Calculated properties

crystal, case, theory, highest occupied level of the slab's upper half (relative to vacuum) [eV], lowest unoccupied level of the slab's upper half (relative to vacuum) [eV]
"NH₂/H-terminated GaN(101̄0) (NH₂ on every top Ga, H on every top N) with 4.1 NH₂ nm⁻² exchanged for Cl", 0.99 nm² cell, r²SCAN+rVV10, -6.06, -3.28